Calculated properties

* OH-terminated α-cristobalite SiO2(101) with 4.9 single Si-OH groups per nm², band of the Si-O stretch of OH bonded to Si (mixed with the motion of the slab's own bonds; 4 modes per cell) at the reacting site before the step Mg-O-H* + HfCl4 → Mg-O-HfCl3* + HCl (earlier: MgCp2 binds at O-H and loses Cp as CpH, then H2O replaces the grafted group's Cp with OH, releasing CpH), slab model with a cell area of 1.6 nm²: r²SCAN+rVV10 (remark: such values missed their lab check in r2SCAN+rVV10; other bonds also changed, which the equation doesn't show) intensity-weighted average harmonic wavenumber 907 cm^-1, vibrational wavenumber in the harmonic approximation with hydrogen exchanged for deuterium 908 cm^-1
* hydroxylated monoclinic HfO2(-111), with 2.3 terminal OH and 2.3 bridging OH per nm², band of the Hf-O stretch of O bonded to Hf and Mo (mixed with the antisymmetric Hf-O stretch of O bonded to three Hf and Mo; Mo-O stretch of O bonded to three Hf and Mo; one mode per cell) at the reacting site before the step O-MoO2Cl* + H2O → O-MoO2(OH)* + HCl (earlier: MoO2Cl2 binds at O-H and loses Cl as HCl), 1.3 nm² cell: PBEsol (remark: such values missed their lab check in r2SCAN+rVV10; less sure, as it couples to atoms that were held) harmonic vibrational wavenumber ν̃ 495 cm^-1